HfS₄Sn [P2/m], on the lattice of SnPtS4 / r²SCAN+rVV10 / DOS within ~0.2 eV of EF 0.029 states/eV per atom
FeNi₂Ta [P4/mmm] / AM05 / DOS within ~0.2 eV of EF 0.913 states/eV per atom / average Fermi velocity 1.850 10⁵ m/s / near-EF spin polarization -70.54 % / largest single-site spin moment (m_max) 0.814 Bohr magnetons
Z-phase CrNNb, +1.6% biaxial strain in the (100) plane, other dimensions held / DFT-LDA / DOS within ~0.2 eV of EF 0.387 states/eV per atom
Ag₂PdSn [P2₁/m] / r2SCAN meta-GGA / DOS within ~0.2 eV of EF 0.334 states/eV per atom
1T-Se₂Ti [P3̄m1], at 0.5 GPa / rVV10 / DOS within ~0.2 eV of EF 0.339 states/eV per atom / average Fermi velocity 3.390 10⁵ m/s / G_VRH 25.26 GPa / Young's modulus (Voigt–Reuss–Hill average) 63.41 GPa / elastic stiffness c11 109.9 GPa / elastic stiffness c12 27.98 GPa [experiment: Se2Ti (trigonal, P-3m1) at ambient pressure: C11 120 GPa (single crystal, inelastic neutron scattering), C12 42 GPa (single crystal, inelastic neutron scattering)]
Ag₈Ta [I4/mmm], +1.6% biaxial strain in the (001) plane / HSE06 hybrid DFT / DOS within ~0.2 eV of EF 0.516 states/eV per atom
CdYPd5AsP [P4mm] / r2SCAN meta-GGA / DOS within ~0.2 eV of EF 0.249 states/eV per atom
Al₃TaTi₂ [Cmmm], -3.6% uniaxial strain along [100] / rSCAN / DOS within ~0.2 eV of EF 0.629 states/eV per atom
AlCo₂Sc₂ [Immm] / vdW-DF-cx / DOS within ~0.2 eV of EF 0.807 states/eV per atom
CrHfN [P4/nmm] / BLYP / DOS within ~0.2 eV of EF 0.567 states/eV per atom
2H-Se₂Ta [P6₃/mmc], -1.2% uniaxial strain along [1-100] / MS-PBEl / DOS within ~0.2 eV of EF 0.778 states/eV per atom
CuP₄Pd₃Sr₂ [P4̄m2] / DFT-LDA / DOS within ~0.2 eV of EF 0.359 states/eV per atom